Computed values

vdW-DF run on NaBiAsBr (R3m), sheet, 1 layer (remark: doubtful) finished: ionization energy = 3.8 eV
HSE06@PBE run on (100)-oriented LiGaSSe surface (Pmn2_1, #31), 5.8 Å slab finished: ionization energy = 6.5 eV
rSCAN run on beta-magnesium chloride, nanosheet, layer count 2 finished: ionization energy = 8.6 eV
PBE run on silicon carbide (SiC) (P6_3/mmc, #194), (10-10) surface, 4.9 Å slab finished: ionization energy = 5.8 eV [measured: SiC (phase not stated): ionisation energy 6.5 eV (approximate value)]
PBE0@PBE run on (110)-oriented ordered Mg0.5Zn0.5O surface (P4/mmm, #123), 4.3 Å slab (remark: doubtful: the step to a band edge, which was taken from another method's bands, may not hold here) finished: ionization energy = 6.4 eV
HSE03 run on Cu2WS4, As substituting for S in a sheet, 12.5% As (remark: doubtful) finished: ionization energy = 6.0 eV
WC run on (100)-oriented ordered AlP0.4As0.6 surface (I-4m2, #119), 7.9 Å slab finished: ionization energy = 5.4 eV
r²SCAN+rVV10 run on (010)-oriented In3P2Sb surface (Imm2, #44), 13.1 Å slab finished: ionization energy = 4.8 eV
PBE+D3(BJ) run on (010)-oriented Ga6PAs5 surface (Cm, #8), 12.1 Å slab finished: ionization energy = 5.0 eV
AM05 run on In2GaAl2As5 (R3m), (11-20) surface, 8.3 Å film finished: ionization energy = 5.0 eV
LDA run on MoSTe (R3m), sheet, 1 layer (remark: doubtful) finished: ionization energy = 6.2 eV
PBE+D3 run on (100)-oriented Na2BiSbO4 surface (C2, #5), 11.8 Å slab finished: ionization energy = 5.4 eV
PW91 run on (100)-oriented Sr2HfZrO6 surface (I4/m, #87), 8.6 Å slab finished: ionization energy = 5.6 eV
PBE run on (110)-oriented TiSnSe4 surface (Imma, #74), 7.8 Å slab finished: ionization energy = 5.7 eV
PBEsol run on PbSnSeTe (R3m), (11-20) surface, 6.6 Å film finished: ionization energy = 4.4 eV
PBEsol run on (11-20)-oriented GeSi2C2Sn surface (P3m1, #156), 5.3 Å slab finished: ionization energy = 4.6 eV
r²SCAN+D3(BJ) run on ordered Sb2Se1.5S1.5 (Pmn2_1, #31), nanosheet, 1-layer (remark: doubtful) finished: ionization energy = 5.5 eV
HSE06 run on cadmium bromide (CdBr2), In replacing Cd in a sheet, 1-in-12 replacement finished: ionization energy = 5.7 eV
PBE0@PBE run on RbYCdAs2 (Cmc21), (010) surface, 22.5 Å film finished: ionization energy = 4.2 eV
PBEsol run on Ga2AlAs2Sb (Pmn21), (100) surface, 8.2 Å film finished: ionization energy = 5.0 eV
HSE06@PBE run on zirconium dioxide (ZrO2), (100)-oriented film, about 8 Å thick, with sulfur in place of the outermost oxygen finished: ionization energy = 7.2 eV
PBEsol run on yttria (Y2O3) (R-3c, #167), (0001) surface, 12.5 Å slab finished: ionization energy = 3.4 eV
r2SCAN run on Sr-122 (SrFe2As2) (I4/mmm, #139), (101) surface, 3.8 Å slab (remark: doubtful) finished: ionization energy = 4.6 eV
PBEsol run on (11-20)-oriented ordered Hg0.5Mg0.5Te surface (R3m, #160), 6.9 Å slab finished: ionization energy = 5.3 eV
LDA run on (0001)-oriented rhombohedral indium(III) oxide surface, 4.9 Å slab finished: ionization energy = 6.0 eV [measured: In2O3 (Ia-3): ionisation energy 8.15 eV]
r2SCAN run on (0001)-oriented A-type scandia surface, 16.7 Å slab finished: ionization energy = 7.2 eV
optB88-vdW run on BiSbSTe2 (R3m, #160), nanosheet, 1-layer (remark: doubtful) finished: ionization energy = 5.4 eV
optB88-vdW run on In4Ga2TeSe5 (Cm, #8), nanosheet, 1-layer (remark: doubtful) finished: ionization energy = 5.9 eV
PBEsol run on (010)-oriented CuGaSSe surface (Cc, #9), 7.7 Å slab finished: ionization energy = 5.3 eV
PBE run on titanium dioxide(B), (100) surface, 17.6 Å slab finished: ionization energy = 7.4 eV [measured: TiO2 (phase not stated): ionisation energy 7.3 eV]
HSE06@PBE run on (0001)-oriented trigonal yttrium oxyfluoride surface, 6.3 Å slab finished: ionization energy = 7.6 eV
LDA run on (001)-oriented β-InGaO3 surface, 11.8 Å slab finished: ionization energy = 6.9 eV